Within LAK on r2SCAN geometries, an In atom (bonded to 5 O; to 6 O without the defect; 2.58 Å from the defect) at an O vacancy (charge +2; the missing O was bonded to 3 In and 2 Zn; nearest metals In at 2.5 Å, In at 2.5 Å, Zn at 2.5 Å, In at 2.6 Å and Zn at 2.7 Å) in amorphous In-Zn oxide (In:Zn = 1:5) (remark: such values missed their lab check, which had only other elements; a learned potential made the glass) is found to have a quadrupole coupling C_Q of ¹¹⁵In of 148 MHz.

Within HSE06 on r2SCAN geometries, an In atom (bonded to 6 O; 2.69 Å from the defect) at interstitial H (charge -1; as a hydroxyl; nearest metals Zn at 2.3 Å, Ga at 2.5 Å, In at 2.7 Å, In at 2.7 Å and In at 2.7 Å) in amorphous indium gallium zinc oxide with an atomic ratio of In:Ga:Zn = 3:2:1 (remark: such values missed their lab check, which had only other elements; a learned potential made the glass; it may ionize in a larger cell; metals trap two of the electrons, and in HSE06 such forms are almost never as stable as charge +1; includes a lasting rearrangement of the glass) is found to have a quadrupole coupling C_Q of ¹¹⁵In of 167 MHz.

An In atom (bonded to 5 O and 1 H; to 5 O without the defect; 2.21 Å from the defect) at an O vacancy holding two H (charge +2; as one H on metal and a hydroxyl; the missing O was bonded to 4 In; nearest metals In at 2.1 Å, In at 2.2 Å, In at 2.3 Å, In at 2.7 Å and In at 3.6 Å) in amorphous indium gallium zinc oxide with an atomic ratio of In:Ga:Zn = 4:1:1 was studied in LAK on r2SCAN geometries (remark: such values missed their lab check, which had only other elements; a learned potential made the glass; includes a lasting rearrangement of the glass), where its quadrupole coupling C_Q of ¹¹⁵In equals 280 MHz.

An In atom (bonded to 5 O; to 6 O without the defect; 2.48 Å from the defect) at an O vacancy (charge +2; the missing O was bonded to 2 In and 1 Ga; nearest metals In at 2.5 Å, In at 2.6 Å, Ga at 2.6 Å, Ga at 3.2 Å and Zn at 3.2 Å) in melt-quenched amorphous InGaZnO4 (quench rate 3 K/ps) was studied in LAK on r2SCAN geometries (remark: such values missed their lab check, which had only other elements; a learned potential made the glass), where its quadrupole coupling C_Q of ¹¹⁵In equals -252 MHz.

An In atom (bonded to 6 O; 3.64 Å from the defect) at an O vacancy holding two H (charge +2; as one H on metal and a hydroxyl; the missing O was bonded to 1 In and 2 Ga; nearest metals In at 1.8 Å, Ga at 1.8 Å, Ga at 2.7 Å, Ga at 2.9 Å and Ga at 3.5 Å) in amorphous In-Ga oxide (In:Ga = 3:1) was studied in HSE06 on r2SCAN geometries (remark: such values missed their lab check, which had only other elements; a learned potential made the glass), where its quadrupole coupling C_Q of ¹¹⁵In equals 233 MHz.

An In atom (bonded to 6 O; 3.59 Å from the defect) at interstitial H (charge -1; as H on metal; nearest metals In at 1.8 Å, In at 2.0 Å, Ga at 2.1 Å, In at 2.6 Å and In at 3.5 Å) in amorphous indium gallium zinc oxide with an atomic ratio of In:Ga:Zn = 4:2:3 was studied in r²SCAN (remark: such values missed their lab check, which had only other elements; a learned potential made the glass; usually not the lowest form at this charge), where its quadrupole coupling C_Q of ¹¹⁵In equals 179 MHz and its field-gradient asymmetry η equals 0.40.

Within HSE06 on r2SCAN geometries, an In atom (bonded to 5 O at 2.07 to 2.41 Å) in amorphous indium gallium zinc oxide with an atomic ratio of In:Ga:Zn = 3:1:2 (defect-free, quenched sample 4) (remark: such values missed their lab check, which had only other elements; a learned potential made the glass; the sign means little, as η is near 1) is found to have a quadrupole coupling C_Q of ¹¹⁵In of -286 MHz.

Within HSE06 on r2SCAN geometries, an In atom (neighbours O at 2.03, 2.11, 2.18, 2.22 and 2.31 Å; nearest metal In at 3.00 Å; 2.0 Å from the defect) at an O vacancy (charge +2; the missing O was bonded to 2 In and 2 Zn; nearest metals In at 2.0 Å, Zn at 2.4 Å, In at 2.5 Å, Zn at 3.2 Å and Zn at 3.3 Å) in amorphous indium gallium zinc oxide with an atomic ratio of In:Ga:Zn = 1:1:2 (remark: such values missed their lab check, which had only other elements; a learned potential made the glass; includes a lasting rearrangement of the glass) is found to have a quadrupole coupling C_Q of ¹¹⁵In of -350 MHz and a field-gradient asymmetry η of 0.54.

Within LAK on r2SCAN geometries, an In atom (bonded to 6 O; 3.42 Å from the defect) at interstitial H (charge -1; as H on metal; nearest metals Zn at 1.7 Å, Zn at 1.8 Å, In at 2.6 Å, In at 2.9 Å and Ga at 3.0 Å) in amorphous indium gallium zinc oxide with an atomic ratio of In:Ga:Zn = 5:1:6 (remark: such values missed their lab check, which had only other elements; a learned potential made the glass; usually not the lowest form at this charge) is found to have a quadrupole coupling C_Q of ¹¹⁵In of 288 MHz.

Within HSE06 on r2SCAN geometries, an In atom (bonded to 6 O; 3.54 Å from the defect) at an O vacancy (charge +2; the missing O was bonded to 1 In and 2 Ga; nearest metals Ga at 2.1 Å, In at 2.4 Å, Ga at 2.5 Å, Ga at 3.2 Å and Ga at 3.4 Å) in amorphous indium gallium zinc oxide with an atomic ratio of In:Ga:Zn = 1:2:1 (remark: such values missed their lab check, which had only other elements; a learned potential made the glass) is found to have a quadrupole coupling C_Q of ¹¹⁵In of 340 MHz.

An In atom (bonded to 6 O; 2.73 Å from the defect) at interstitial H (charge +1; as a hydroxyl; nearest metals In at 2.7 Å, In at 2.7 Å, In at 2.7 Å, Ga at 3.0 Å and In at 3.3 Å) in non-crystalline In-Ga oxide of metal composition In:Ga = 1:1 was studied in LAK on r2SCAN geometries (remark: such values missed their lab check, which had only other elements; a learned potential made the glass), where its quadrupole coupling C_Q of ¹¹⁵In equals 144 MHz.

Within r²SCAN, an In atom (bonded to 5 O; 3.69 Å from the defect) at an O vacancy (charge +2; the missing O was bonded to 3 In and 1 Zn; nearest metals In at 2.3 Å, In at 2.3 Å, Zn at 2.6 Å, In at 2.6 Å and In at 3.7 Å) in amorphous indium gallium zinc oxide with an atomic ratio of In:Ga:Zn = 5:1:3 (remark: such values missed their lab check, which had only other elements; a learned potential made the glass) is found to have a quadrupole coupling C_Q of ¹¹⁵In of -309 MHz and a field-gradient asymmetry η of 0.87.

Within HSE06 on r2SCAN geometries, an In atom (bonded to 5 O; 3.98 Å from the defect) at interstitial H (charge -1; as H on metal; nearest metals In at 1.8 Å, Zn at 2.3 Å, Zn at 2.7 Å, Zn at 2.9 Å and Zn at 3.0 Å) in amorphous In-Zn oxide (In:Zn = 1:1) (remark: such values missed their lab check, which had only other elements; a learned potential made the glass; usually not the lowest form at this charge; includes a lasting rearrangement of the glass) is found to have a quadrupole coupling C_Q of ¹¹⁵In of 213 MHz.

Within HSE06 on r2SCAN geometries, an In atom (with a share of the trapped electrons; neighbours O at 2.23, 2.43, 2.44 and 2.44 Å; nearest metal Ga at 3.04 Å; 2.01 Å from the defect) at an O vacancy holding one H (charge -1; as H on metal; the missing O was bonded to 1 In and 2 Ga; nearest metals Ga at 1.9 Å, In at 2.0 Å, Ga at 2.4 Å, Ga at 3.4 Å and Ga at 3.6 Å) in amorphous In-Ga oxide (In:Ga = 1:5) (remark: such values missed their lab check, which had only other elements; a learned potential made the glass; metals trap two of the electrons, and in HSE06 such forms are almost never as stable as charge +1) is found to have a quadrupole coupling C_Q of ¹¹⁵In of -314 MHz and a field-gradient asymmetry η of 0.46.

Within HSE06 on r2SCAN geometries, an In atom (bonded to 6 O at 2.11 to 2.26 Å) in amorphous indium gallium zinc oxide with an atomic ratio of In:Ga:Zn = 10:1:1 (defect-free, quenched sample 2) (remark: such values missed their lab check, which had only other elements; a learned potential made the glass) is found to have a quadrupole coupling C_Q of ¹¹⁵In of -129 MHz.

An In atom (bonded to 5 O at 2.01 to 2.33 Å) in amorphous indium gallium zinc oxide with an atomic ratio of In:Ga:Zn = 3:1:1 (defect-free, quenched sample 4) was studied in HSE06 on r2SCAN geometries (remark: such values missed their lab check, which had only other elements; a learned potential made the glass), where its quadrupole coupling C_Q of ¹¹⁵In equals -375 MHz.

Within HSE06 on r2SCAN geometries, an In atom (bonded to 5 O; 2.70 Å from the defect) at interstitial H (charge -1; as a hydroxyl; nearest metals Ga at 2.3 Å, In at 2.7 Å, Ga at 2.9 Å, In at 2.9 Å and Ga at 2.9 Å) in amorphous indium gallium zinc oxide with an atomic ratio of In:Ga:Zn = 2:2:1 (remark: such values missed their lab check, which had only other elements; a learned potential made the glass; metals trap two of the electrons, and in HSE06 such forms are almost never as stable as charge +1) is found to have a quadrupole coupling C_Q of ¹¹⁵In of -313 MHz.

Within HSE06 on r2SCAN geometries, an In atom (bonded to 5 O; 2.85 Å from the defect) at interstitial H (charge -1; as a hydroxyl; nearest metals Zn at 2.4 Å, Zn at 2.5 Å, Zn at 2.8 Å, In at 2.9 Å and Ga at 2.9 Å) in amorphous indium gallium zinc oxide with an atomic ratio of In:Ga:Zn = 1:3:2 (remark: such values missed their lab check, which had only other elements; a learned potential made the glass; metals trap two of the electrons, and in HSE06 such forms are almost never as stable as charge +1) is found to have a quadrupole coupling C_Q of ¹¹⁵In of -294 MHz.

Within r²SCAN, an In atom (bonded to 4 O; 3.73 Å from the defect) at interstitial H (charge +1; as a hydroxyl; nearest metals Ga at 2.4 Å, In at 2.6 Å, In at 2.9 Å, Zn at 3.0 Å and Ga at 3.1 Å) in amorphous In-Ga-Zn oxide (In:Ga:Zn = 2:3:1) (remark: such values missed their lab check, which had only other elements; a learned potential made the glass; includes a lasting rearrangement of the glass) is found to have a quadrupole coupling C_Q of ¹¹⁵In of -177 MHz and a field-gradient asymmetry η of 0.61.

An In atom (bonded to 5 O; 2.69 Å from the defect) at an O vacancy (charge +2; the missing O was bonded to 3 In and 1 Zn; nearest metals In at 2.2 Å, In at 2.6 Å, Zn at 2.7 Å, In at 2.7 Å and In at 3.3 Å) in amorphous indium gallium zinc oxide with an atomic ratio of In:Ga:Zn = 2:1:1 was studied in HSE06 on r2SCAN geometries (remark: such values missed their lab check, which had only other elements; a learned potential made the glass; includes a lasting rearrangement of the glass), where its quadrupole coupling C_Q of ¹¹⁵In equals 259 MHz.

Within r2SCAN with semicore states, an In atom (bonded to 5 O at 2.07 to 2.22 Å) in amorphous indium gallium zinc oxide with an atomic ratio of In:Ga:Zn = 1:1:4 (defect-free, quenched sample 2) (remark: such values missed their lab check, which had only other elements; a learned potential made the glass) is found to have a quadrupole coupling C_Q of ¹¹⁵In of 222 MHz.

An In atom (bonded to 5 O; 3.84 Å from the defect) at an O vacancy holding one H (charge +1; as H on metal; the missing O was bonded to 3 In and 1 Zn; nearest metals Zn at 2.1 Å, In at 2.1 Å, In at 2.6 Å, In at 3.1 Å and In at 3.2 Å) in non-crystalline In-Zn oxide of metal composition In:Zn = 1:2 was studied in LAK on r2SCAN geometries (remark: such values missed their lab check, which had only other elements; a learned potential made the glass; the sign means little, as η is near 1), where its quadrupole coupling C_Q of ¹¹⁵In equals -171 MHz.

Within r²SCAN, an In atom (bonded to 5 O; 2.70 Å from the defect) at interstitial H (charge -1; as H on metal; nearest metals Ga at 1.6 Å, Ga at 2.5 Å, In at 2.7 Å, Ga at 2.9 Å and Ga at 3.4 Å) in amorphous indium gallium zinc oxide with an atomic ratio of In:Ga:Zn = 1:4:1 (remark: such values missed their lab check, which had only other elements; a learned potential made the glass; usually not the lowest form at this charge; the sign means little, as η is near 1) is found to have a quadrupole coupling C_Q of ¹¹⁵In of -277 MHz and a field-gradient asymmetry η of 0.91.

Within r2SCAN with semicore states, an In atom (bonded to 6 O at 2.07 to 2.42 Å) in non-crystalline In-Zn oxide of metal composition In:Zn = 5:1 (defect-free, quenched sample 1) (remark: such values missed their lab check, which had only other elements; a learned potential made the glass) is found to have a quadrupole coupling C_Q of ¹¹⁵In of 212 MHz.

Within r²SCAN, an In atom (bonded to 5 O; 3.15 Å from the defect) at an O vacancy holding two H (charge +2; as one H on metal and a hydroxyl; the missing O was bonded to 3 In and 1 Ga; nearest metals In at 2.1 Å, Ga at 2.1 Å, In at 2.4 Å, In at 2.6 Å and In at 3.3 Å) in non-crystalline In-Ga oxide of metal composition In:Ga = 2:1 (remark: such values missed their lab check, which had only other elements; a learned potential made the glass) is found to have a quadrupole coupling C_Q of ¹¹⁵In of 234 MHz and a field-gradient asymmetry η of 0.18.

Within r²SCAN, an In atom (bonded to 6 O; 3.01 Å from the defect) at an O vacancy holding one H (charge -1; as H on metal; the missing O was bonded to 3 In; nearest metals In at 1.5 Å, In at 2.1 Å, In at 2.4 Å, Zn at 2.4 Å and In at 3.6 Å) in non-crystalline In-Zn oxide of metal composition In:Zn = 2:1 (remark: such values missed their lab check, which had only other elements; a learned potential made the glass; it may ionize in a larger cell; metals trap two of the electrons, and in HSE06 such forms are almost never as stable as charge +1; includes a lasting rearrangement of the glass) is found to have a quadrupole coupling C_Q of ¹¹⁵In of 131 MHz and a field-gradient asymmetry η of 0.65.